With rev-vdW-DF2, we obtain for CH₂CH₂I on iridium(111) with a Me-amd precoverage of 2.5 per nm² (1.61 nm² cell, Me-amd: N,N'-dimethylacetamidinate) a net adsorbate charge (Bader partitioning of the electron density) of -0.29 e, a ΔΦ_ads of 0.58 eV and a highest harmonic vibrational frequency of the adsorbate of 3054 1/cm.
With HSE06 on r2SCAN geometries, we obtain for a Zn atom (bonded to 6 O; 4.00 Å from the defect) at interstitial H (charge -1; as H on metal; nearest metals Ga at 1.6 Å, Zn at 1.9 Å, Ga at 3.0 Å, Ga at 3.3 Å and Ga at 3.6 Å) in amorphous Ga-Zn mixed oxide with a molar Ga-to-Zn ratio of 2:1 (remark: such values missed their lab check; a learned potential made the glass; usually not the lowest form at this charge; includes a lasting rearrangement of the glass) a nuclear quadrupole coupling constant C_Q of ⁶⁷Zn of -24.1 MHz.
With DFT-r2SCAN, we obtain for a Ga atom (bonded to 5 O; 3.23 Å from the defect) at an O vacancy with one H 3.0 Å away (charge -1; as H on metal; the missing O was bonded to 3 Ga; the metals nearest to the vacant site are Ga at 1.0 Å, Ga at 1.8 Å, Ga at 2.5 Å, Ga at 3.0 Å and Ga at 3.2 Å) in amorphous Ga2O3 (remark: not checked against measurements; a learned potential made the glass; metals trap two of the electrons; includes a lasting rearrangement of the glass; without the cell's charged background, about 0.2 eV higher per unit of positive charge; with the core hole its sign may differ) an initial-state Ga 1s core-level binding energy shift relative to the Ga average in the defect-free film of -0.65 eV and a Ga 1s BE shift (initial state only, same atom, defective minus pristine) of -0.07 eV.
With DFT-r2SCAN, we obtain for AlN (P63mc) with Se on 1.39% of the N sites (6.7×10²⁰ cm⁻³) (periodic array of neutral dopants, at the undoped r2SCAN lattice, site symmetry m, no spin-orbit coupling) (remark: not checked against measurements) a root-mean-square matrix element for electron scattering by dopants, multiplied by the cell volume, at wavevector transfer 0.42 Å⁻¹ and 0.50 eV from the band edge of 100 eV Å³.
With r2SCAN on r2SCAN+rVV10 geometries, we obtain for reacted InCl3 (split into In (on Co) and 3 × Cl (on Co)) on clean (0001) surface of cobalt (coverage 1.19 per nm²) (remark: other products may be lower) a Φ (with adsorbate) of 4.69 eV.
With DFT-r2SCAN, we obtain for a Zn atom (bonded to 4 O; 3.07 Å from the defect) at an O vacancy holding one H (charge +1; as H on metal; the missing O was bonded to 5 Zn; nearest metals Zn at 1.9 Å, Zn at 2.3 Å, Zn at 2.3 Å, Zn at 2.4 Å and Zn at 2.7 Å) in amorphous Ga-Zn mixed oxide with a molar Ga-to-Zn ratio of 1:5 (remark: not checked against measurements; a learned potential made the glass; without the cell's charged background, about 0.2 eV higher per unit of positive charge; with the core hole its sign may differ) an initial-state Zn 1s core-level binding energy shift relative to the Zn average in the defect-free film of 0.10 eV and a Zn 1s BE shift (initial state only, same atom, defective minus pristine) of -0.16 eV.
Calculations on [TiO(C₃H₂O₄)(OH)₂]2- + C₃H₄O₄ = [Ti(C₃H₂O₄)₂(OH)₂]2- + H₂O (aqueous) (ligand, in any protonation state: malonate) with r2SCAN-D4/SMD//B3LYP-D4 with no outer waters (remark: not checked against measurements, and ωB97M-V/SMD's mean absolute error on binding constants is 9.3 log units) yield a log10(K_eq) at T = 25 °C of 14.8.
Calculations on lithium replacing aluminum in Al₄Sb₃As (P-43m) (an ordered alloy) with DD-RSH-CAM yield a closest lithium–arsenic distance, charge state 0 of 2.39 Å, a Li displacement from the ideal lattice site, charge state 0 of 0.28 Å, a closest lithium–arsenic distance, charge state -1 of 2.43 Å, a Li displacement from the ideal lattice site, charge state -1 of 0.23 Å, a closest lithium–arsenic distance, charge state -2 of 2.47 Å and a Li displacement from the ideal lattice site, charge state -2 of 0.14 Å.
Calculations on the reaction YCl2* + F* → YFCl2(g) at the added Y atom (originally bonded to 6 F) on (010) YF₃ with one additional YF₃ unit (1.66 nm² cell) with RPBE//r2SCAN+rVV10 (remark: not checked against measurements) yield an E_des(etch product) of 1.38 eV.
Calculations on layered hexagonal (held flat) Zn0.67Mg0.33O with Sr on 16.7% of the cation sites (stress-free, one quasi-random Zn24Mg16Sr8O48 cell) with DFT-PBEsol (remark: not checked against measurements) yield a cell parameter a of 3.571 Å and a c-axis length of 4.518 Å.
With DFT-PBEsol, we obtain for rock-salt MgO with 4 Be for Mg in 16 formula units (one quasi-random cell, (001) film clamped to the lattice of TiN, space group P1, pseudocubic axes a ≤ b) (remark: not checked against measurements; the film keeps a shear from its dopants' order) a lattice parameter along the a axis of 4.192 Å, a cell length b of 4.197 Å and a cell length c of 4.176 Å.
Calculations on an O atom (bonded to 4 Zn at 1.91 to 2.01 Å) in amorphous Ga-Zn mixed oxide with a molar Ga-to-Zn ratio of 1:2 (defect-free, quenched sample 4) with HSE06 on r2SCAN geometries (remark: such values missed their lab check; a learned potential made the glass; the sign means little, as η is near 1) yield a C_Q(¹⁷O) of -1.77 MHz.
With r2SCAN+rVV10, we obtain for the previously adsorbate-free (110) face of rutile-structure SnO₂ loaded with 1.6 HF per square nanometer (1.29 nm² cell) (remark: sensitive to the slab's thickness) a ΔE_vac vs. the unmodified surface (referenced to the potential deep in the slab) of 0.05 eV.
Calculations on the reaction O-H* + SiH3(NSi2H6) → O-SiH3* + disilazane (first ligand exchange) on hydroxylated α-Al₂O₃(0001) with 15.3 bridging OH/nm² (1.37 nm² cell) with RPBE//r2SCAN+rVV10 (remark: r2SCAN+rVV10 missed its lab check on barriers) yield a kinetic barrier, largest minimum-to-TS energy rise of 1.16 eV and a ΔE‡_rev, largest rise from a minimum to a saddle of 1.46 eV.
With r2SCAN on r2SCAN+rVV10 geometries, we obtain for a C atom (bonded to 2 H, O and C; one of 4 alike) of intact adsorbed Zr(OEt)4 on α-cristobalite SiO₂(101) surface with 4.9 single silanol groups per nm² (coverage 0.61 per nm²) a ground-state Bader charge of C of 0.56 e, a Bader charge on C in the core-hole state, including the charge of the hole of -0.53 e, a Bader electrons gained by the adsorbate upon core-hole creation (overestimates the charge transfer) of 0.06 and a peak-to-peak variation of the initial-state carbon 1s shift among like atoms of 0.12 eV.
With rev-vdW-DF2, we obtain for the band of the antisymmetric Ti-O stretch of OH bonded to three Ti (8 modes per cell) on TiN(111) with 1 ML O in the next-layer N positions and H on one third of the O (0.9 nm² cell) (remark: an idealized termination) a bond length averaged over the stretching bonds of 2.133 Å.
Calculations on the complex formed by nitrogen replacing oxygen and an oxygen vacancy defect in cubic yttrium oxide (Ia-3) (charge +2, spin 1/2, about C1 symmetry, nucleus: O with 4 Y at 2.22 to 2.42 Å, 4.16 Å from the atom with the most spin) with DD-PBE0 on HSE06 geometries yield an isotropic hyperfine parameter a for ¹⁷O of -3.59 MHz, a ¹⁷O dipolar hyperfine coupling T (A∥ = a_iso + 2T) of -2.19 MHz, a C_Q(¹⁷O) of -1.31 MHz and a net spin within the atom's Voronoi cell of 0.012 electrons.
With LDA on r2SCAN+rVV10 geometries, we obtain for an orthorhombic (Pca2_1) HfO₂(001) ferroelectric capacitor with Ti-terminated TiN(111) electrodes at zero bias (8 cation planes thick, rock-salt TiN strained to fit the film, abrupt single-domain model, polarization counted from cubic fluorite, with 1/2 O removed and 1/2 N added for each outermost cation at its top interface, polarized away from the top interface) (remark: not checked against measurements; includes any change in the interface's reconstruction) an energy change from the stoichiometric interface (relative to O2 and N2 at 0 K, uncorrected) of 1.93 eV per O replaced.
With r2SCAN+rVV10, we obtain for a surface C atom (bonded to 3 Si, and to C of the adsorbate; level with the adsorbate-free surface's top heavy atom) beside reacted acetic acid (split into C2H3O2 (on C and Si) and H (on C)) on unterminated 4H-SiC(11-20) surface (coverage 0.93 per nm²) (remark: other products may be lower) a minimum bond distance r_min(C–Si) of 1.85 Å, a C-Si bond length (max) of 1.98 Å and a C–C bond length to the adsorbate of 1.60 Å.
With DFT-HSE06, we obtain for polar orthorhombic HfO₂ (space group Pca2_1) with 6.25% of the cations replaced by Sc and 6.25% by P (stress-free, one quasi-random Hf28Sc2P2O64 cell, single domain, axis 1 the long one and 3 along the polarization as counted from fluorite) (remark: not checked against measurements) a piezoelectric modulus e33 of -1.58 C/m2, a piezoelectric modulus e31 of -2.22 C/m2, a piezoelectric modulus e32 of -1.70 C/m2, a piezoelectric modulus e15 of -0.70 C/m2 and a piezoelectric modulus e24 of 0.54 C/m2.
With transition-state theory on HSE06-D3(BJ)//r2SCAN+rVV10, we obtain for the reaction SnH3* + H* → SnH2* + H2(g) (elimination from an adsorbed fragment; the group's H leaves with the other site's H) at two bonded surface atoms (Ge-SnH3 and Ge-H) on Ge(110) with H termination away from the reaction site (1.36 nm² cell) (remark: not checked against measurements) a log k (base 10, s⁻¹), 300 °C of -0.1, a log k (base 10, s⁻¹), 400 °C of 1.8 and a log k (base 10, s⁻¹), 500 °C of 3.3.
With r2SCAN with HSE06 band edges, we obtain for Pt on In's site in InAl3P4 (P-43m) (an ordered alloy) (remark: such peaks were too low in GaN) a peak emission energy E_em for hole capture at charge -1 (if radiative) of 1.19 eV.
With harmonic transition-state theory on optB88-vdW//rev-vdW-DF2, we obtain for the bond-breaking step CHNH* → CH* + NH* on the Al/Cu-terminated (101) slab of θ-CuAl₂ (remark: the same calculation in rev-vdW-DF2 missed its lab check on barriers) a base-10 logarithm of the forward reaction rate constant in s⁻¹ at 200 °C of 0.5, a base-10 logarithm of the forward reaction rate constant in s⁻¹ at 300 °C of 2.7, a base-10 logarithm of the forward reaction rate constant in s⁻¹ at 400 °C of 4.2 and a log10 of the reverse rate constant in s⁻¹ at 300 °C, per site at unit coverages of -2.4.
Calculations on an In atom (bonded to 5 O at 2.06 to 2.21 Å) (the lower in coupling of 2 such) in amorphous In-Zn mixed oxide with a molar In-to-Zn ratio of 5:1 (defect-free, quenched sample 5) with HSE06 on r2SCAN geometries (remark: such values missed their lab check, which had only other elements; a learned potential made the glass) yield a nuclear quadrupole interaction constant C_Q(¹¹⁵In) of 221 MHz.
With r2SCAN ΔSCF on r2SCAN+rVV10 geometries, we obtain for a surface O atom (bonded to 3 La, and to Hf of the adsorbate; 0.4 Å above the adsorbate-free surface's top heavy atom) beside intact adsorbed HfCl4 on La₂O₃(0001) (hexagonal phase, clean surface) (coverage 0.83 per nm²) (remark: its lab check passed, but had no case like this; the substrate's O line converged slowly) an O 1s CLS in the initial-state approximation, relative to the substrate peak of 1.57 eV.
Calculations on C on O's site next to S on O's site in monoclinic HfO2 (P21/c) (charge +2, on the O site with 3 Hf at 2.04 to 2.14 Å, atom: Hf with 5 O at 2.06 to 2.36 Å, 1 C at 2.16 Å and 1 S at 2.41 Å, 2.2 Å from the defect) with DFT-r2SCAN yield a ground-state Bader charge of Hf of 2.39 e and a defect-induced change in the Bader charge on hafnium of -0.26 e.
With r2SCAN+rVV10//rev-vdW-DF2, we obtain for the reaction Mo((CH3)3CN)2(NH3)* → Mo((CH3)3CN)2* + NH3* on Mo/N-terminated β-Mo2N(001) (remark: the same calculation in rev-vdW-DF2 missed its lab check; the program warned about an electronic state) an E_a from the adsorbed reactant of 0.26 eV.
With r2SCAN with a full core hole, we obtain for an O atom (neighbours Zn at 1.93 Å (which has 4 O), In at 2.08 Å (5 O), In at 2.09 Å (5 O)) in a-In–Ga–Zn–O with cation ratio In:Ga:Zn = 3:1:1 (defect-free, quenched sample 8, 1 eV broadening, energy scale calibrated to ZnO's measured peak) (remark: such values missed their lab check; a learned potential made the glass) an oxygen K-edge XAS onset (0.25 Mb cross-section threshold) of 531.35 eV, a centre of gravity of the oxygen K-edge X-ray absorption spectrum over 528–548 eV of 538.56 eV, an O K-edge XANES peak energy (peak 1 of 4) of 533.3 eV, an absorption peak position E_peak at the O K edge (peak 2 of 4) of 536.8 eV, an O K-edge XANES peak position (peak 3 of 4) of 540.3 eV and a X-ray absorption peak energy E_p (O K edge, 4th of 4 peaks) of 545.4 eV.
With r2SCAN+rVV10 + harmonic transition-state theory on rescaled rev-vdW-DF2 geometries and vibrations, we obtain for outward diffusion of C at the Al/Ru-terminated RuAl(110) surface (1.3 C atoms/nm², from its most stable site 2.15 to 4.3 Å deep to that up to 2.15 Å deep) (remark: not checked against measurements; the slab may have a lower magnetic state) a log₁₀(k/s⁻¹) at 200 °C of -1.8, a log₁₀(k/s⁻¹) at 300 °C of 0.9 and a log₁₀(k/s⁻¹) at 400 °C of 2.7.
Calculations on layered hexagonal Al₀.₇₅Sc₀.₂₅N co-doped with 8.33 cat% Zn and 8.33 cat% Zr, held flat (stress-free, one quasi-random Al28Sc12Zr4Zn4N48 cell) with r2SCAN+rVV10 yield an ECN of Zn of 4.5, a mean interatomic distance from Zn to its bonded neighbors of 2.110 Å, an ECN of N of 4.4 and a mean interatomic distance from N to its bonded neighbors of 2.020 Å.
Calculations on gallium on the silicon site near the interface of a-SiO₂ on a-InGaZnO₄ (0.3 Å into the amorphous SiO2 from interface 2, at a site bonded to 4 O, Fermi level at the VBM of amorphous InGaZnO4, against α-Ga and Si) with HISS (remark: one site in one model; a hybrid's energy for a metal is a doubtful reference; not checked against measurements) yield an E_f (q = +1) of 4.14 eV, an E_f (q = 0) of 5.09 eV and an E_f (q = -1) of 6.49 eV.
With LAK ΔSCF on r2SCAN geometries, we obtain for a Zn atom (neighbours O at 1.90, 2.03, 2.04 and 2.05 Å; nearest metal Zn at 2.79 Å; 3.89 Å from the defect) at interstitial H (charge +1; as a hydroxyl; nearest metals Ga at 2.4 Å, Zn at 2.6 Å, Ga at 3.2 Å, Zn at 3.4 Å and Zn at 3.6 Å) in amorphous Ga-Zn mixed oxide with a molar Ga-to-Zn ratio of 1:1 (remark: not checked against measurements; a learned potential made the glass; includes a lasting rearrangement of the glass; without the cell's charged background, about 0.2 eV higher per unit of positive charge) a Zn 2p core-level shift (CLS) from the mean Zn binding energy in the pristine film of 0.02 eV.